Formula	Space group	System	Theory	Remark	Result
Mo3RuCo2Si3(11-20) surface	No. 156	film 7.9 angstroms in thickness	DFT (r2SCAN)	-	density of states within about 0.2 eV of the Fermi energy 0.535 states/eV per atom
Ce2Fe2O3S2	No. 139	-	DFT (r2SCAN)	-	density of states within about 0.2 eV of the Fermi energy 1.083 states/eV per atom; spin polarisation near the Fermi level 85.90 %; highest spin magnetic moment among all atomic sites 3.155 μB
YSc2Pd3(101) surface	No. 123	film 9.4 angstroms in thickness	optB88-vdW	-	density of states within about 0.2 eV of the Fermi energy 0.692 states/eV per atom
FeGe2(100) surface	No. 140	film 5.8 angstroms in thickness	hybrid DFT (HSE06)	doubtful	density of states within about 0.2 eV of the Fermi energy 0.283 states/eV per atom; spin polarisation near the Fermi level -2.38 %
Ca3Pd2As4	No. 12	-	r²SCAN+SOC	-	density of states within about 0.2 eV of the Fermi energy 0.319 states/eV per atom
ordered MgIn0.8Al0.2	No. 123	-	DFT (LDA)	-	density of states within about 0.2 eV of the Fermi energy 0.382 states/eV per atom
BaAl2Sn2(100) surface	No. 129	film 10.1 angstroms in thickness	rev-vdW-DF2	-	density of states within about 0.2 eV of the Fermi energy 0.388 states/eV per atom
PdNi3(11-20) surface	No. 166	film 5.1 angstroms in thickness	DFT (LDA)	-	density of states within about 0.2 eV of the Fermi energy 1.952 states/eV per atom; spin polarisation near the Fermi level -83.90 %; highest spin magnetic moment among all atomic sites 0.828 μB
SnAs	-	(110) film, about 12 Å thick, with Si for the outermost Sn	DFT (r2SCAN)	doubtful	density of states within about 0.2 eV of the Fermi energy 0.350 states/eV per atom
TaNbMoMn(110) surface	No. 99	film 13.2 angstroms in thickness	HISS	doubtful: the cells may be in different spin or electronic states, so their differences needn't come from the stated change	density of states within about 0.2 eV of the Fermi energy 0.588 states/eV per atom
CaMgGa2Al(100) surface	No. 119	film 10.6 angstroms in thickness	MS0	-	density of states within about 0.2 eV of the Fermi energy 0.377 states/eV per atom
Hf2PtAu(010) surface	No. 11	film 8.7 angstroms in thickness	DFT-PBEsol	-	density of states within about 0.2 eV of the Fermi energy 0.804 states/eV per atom